Simulation summary

Zn4Se3S [Pm-3m] was studied in CHGNet 0.3.0 (machine-learned potential) (remark: without LO-TO splitting), where its ω_max(Γ) equals 120 cm^-1.
Within MACE-MPA-0 (machine-learned potential), FeGa4 [Im-3m] is found to have a heat of formation of -0.22 eV per atom.
CuAl4 [Ccce] was studied in PBE, where its electronic density of states near the Fermi level (within about 0.2 eV) equals 0.346 states/eV per atom.
GeSi13 [R3m] (+2% biaxial strain in the (0001) plane) was studied in GFN1-xTB (tight binding), where its hole effective mass mh* harmonically averaged over directions equals 0.312 m0.
Ca2TiSnO6 [P4mm] was studied in MACE-MPA-0+D3(BJ) (machine-learned potential), where its lowest zone-centre optic mode frequency (negative when imaginary) equals -32.21 cm^-1.
Within LDA, Pb2HgSeTe2 [I4mm] is found to have a calculated band gap Eg of 0.00 eV.
WMoS4 [P-6m2] (+3% biaxial strain in the (0001) plane, other dimensions held) was studied in GFN1-xTB (tight binding) (remark: doubtful: it relaxed to a cell whose proportions differ from the given one's by over 8%), where its E_strain equals 20.05 meV per atom and its ⟨σ∥⟩ (tension positive) equals 5.849 GPa.
CSi2O6 [C222] was studied in PBEsol, where its density ρ equals 2.600 g/cc, its ⟨dNN⟩ equals 1.482 Å, its lattice parameter along the a axis equals 4.900 Å, its unit-cell parameter b equals 8.133 Å, its lattice constant c equals 5.261 Å and its mean C-site bond distance (CN = 4) equals 1.377 Å.